DFT results

Compound, Case, Theory, Remark, s-projected atomic spin population (PAW sphere) [electrons], p-orbital spin population in the atom's PAW sphere [electrons], d spin density integrated over the atom's PAW sphere [electrons]
amorphous InGaZnO4 (cooled at 270 K/ps), "In atom (neighbours O at 2.14, 2.14, 2.16, 2.18 and 2.24 Å; nearest metal Zn at 3.08 Å; 2.29 Å from the defect) at an O vacancy (charge +1; the missing O was bonded to 2 In, 1 Ga and 1 Zn; nearest metals Ga at 1.9 Å, Zn at 2.0 Å, In at 2.2 Å, In at 2.3 Å and Ga at 3.7 Å)", LAK on r²SCAN geometries, a learned potential made the glass; it may ionize in a larger cell; this form is never the stable one in HSE06, 0.026, 0.007, 0.003